First-principles data

crystal; space group; system; theory; remark; result
monoclinic YZr5N4; #12; carbon in an interstitial position (C_i); r2SCAN meta-GGA; -; "single-atom carbon binding energy in the host 2.64 eV; relaxation volume of one C interstitial 1.1 Å3; change in the cell's net magnetic moment due to a single carbon interstitial 0.00 μB"
SrGa4O7; C2/c; interstitial C; r2SCAN meta-GGA; -; "single-atom carbon binding energy in the host -3.72 eV; relaxation volume of one C interstitial 10.4 Å3; change in the cell's net magnetic moment due to a single carbon interstitial 0.00 μB"
tetragonal Sr2CuAl7; #115; carbon in an interstitial position (C_i); r2SCAN meta-GGA; -; "single-atom carbon binding energy in the host -1.19 eV; relaxation volume of one C interstitial 15.5 Å3; change in the cell's net magnetic moment due to a single carbon interstitial 0.00 μB"
triclinic Ni2Pt3; #2; carbon in an interstitial position (C_i); r2SCAN meta-GGA; -; "single-atom carbon binding energy in the host -1.52 eV; relaxation volume of one C interstitial 6.1 Å3; change in the cell's net magnetic moment due to a single carbon interstitial -2.82 μB"
monoclinic AgSn2Sb3; #9; carbon in an interstitial position (C_i); r2SCAN+rVV10; with the framework broken; single-atom carbon binding energy in the host -3.82 eV
cubic Mo3Zn2N; #213; carbon in an interstitial position (C_i); r2SCAN meta-GGA; with one N atom pushed out of its site; "single-atom carbon binding energy in the host -3.14 eV; relaxation volume of one C interstitial 11.7 Å3"
FeAl3Si2; Pbcn; interstitial C; r2SCAN meta-GGA; -; "single-atom carbon binding energy in the host -1.29 eV; relaxation volume of one C interstitial 6.8 Å3; change in the cell's net magnetic moment due to a single carbon interstitial 0.00 μB"
tetragonal Pd5Cd2Tl; #139; carbon in an interstitial position (C_i); r2SCAN meta-GGA; -; "single-atom carbon binding energy in the host -2.30 eV; relaxation volume of one C interstitial 10.8 Å3; change in the cell's net magnetic moment due to a single carbon interstitial 0.00 μB"
cubic ordered W0.25Mo0.75; #225; carbon in an interstitial position (C_i); r2SCAN meta-GGA; sensitive to the k-mesh; single-atom carbon binding energy in the host -1.61 eV
cubic Ti4C3N; #221; carbon interstitial (C_i); r2SCAN meta-GGA; sensitive to the k-mesh; single-atom carbon binding energy in the host -3.99 eV
trigonal Hf2MoC3; #164; carbon interstitial (C_i); r2SCAN meta-GGA; -; "single-atom carbon binding energy in the host -2.98 eV; relaxation volume of one C interstitial 12.2 Å3; change in the cell's net magnetic moment due to a single carbon interstitial 0.00 μB"
trigonal Pt2Au; #164; carbon in an interstitial position (C_i); revTPSS; in a cell of 12 atoms; "single-atom carbon binding energy in the host -1.46 eV; relaxation volume of one C interstitial 8.6 Å3"